First-principles data

| crystal | symmetry | case | functional | result |
|---|---|---|---|---|
| monoclinic Al<sub>2</sub>As<sub>3</sub>GaInP | Pm | - | GGA-PBEsol | density 4.389 g/cm³; mean distance to the nearest neighbour 2.436 Å; lattice constant a 5.700 Å; lattice constant b 4.041 Å; lattice constant c 8.117 Å; β of the conventional cell 90.08 ° |
| orthorhombic AlIn<sub>3</sub>Pt<sub>2</sub> | Cmmm | (010) slab, 12.5 Å film | GGA-PBEsol | work function 4.6 eV |
| hexagonal C<sub>2</sub>SiZr | P6<sub>3</sub>mc | (11-20) slab, 8.4 Å film | GGA-PBE | calculated band gap 0.3 eV |
| monoclinic CoFe | P2<sub>1</sub>/m | - | GGA-PBE | energy of formation 0.0 eV/atom |